DFT results

| formula | case | functional | remark | oxygen-17 quadrupolar coupling C_Q [MHz] |
|---|---|---|---|---|
| InGaZnO₄ (amorphous, low density, 5.53 g/cm³) | O atom (bonded to 1 In and 2 Ga; 3.61 Å from the defect) at interstitial H (charge -1; as a hydroxyl; nearest metals Ga at 2.4 Å, In at 2.8 Å, In at 2.8 Å, Ga at 2.9 Å and Zn at 2.9 Å) | LAK on r²SCAN geometries | such values missed their lab check; a learned potential made the glass; it may ionize in a larger cell; metals trap two of the electrons, and in HSE06 such forms are almost never as stable as charge +1; includes a lasting rearrangement of the glass; the sign means little, as η is near 1 | -4.80 |